Simulation summary

1. ZrTaCN [#160], +4.5% biaxial strain in (0001), no Poisson relaxation: PBE electronic density of states near the Fermi level (within about 0.2 eV) 0.350 states/eV per atom, average band velocity magnitude at E<sub>F</sub> 6.665 10⁵ m/s, energy difference ΔE with respect to the unstrained lattice 86.66 meV per atom, mean in-plane normal stress in the tension-positive convention 23.99 GPa
2. Fe9PtPd2 [Cmmm]: PBEsol volume 12.3 A^3/atom
3. SiSn [#164]: RPBE (remark: doubtful) electronic density of states near the Fermi level (within about 0.2 eV) 0.274 states/eV per atom
4. Ti<sub>3</sub>VSi<sub>8</sub> [#21], (001) biaxial strain, ε = -2%: PBEsol electronic density of states near the Fermi level (within about 0.4 eV) 0.283 states/eV per atom, energy difference ΔE with respect to the unstrained lattice 14.20 meV per atom, mean in-plane normal stress in the tension-positive convention -8.808 GPa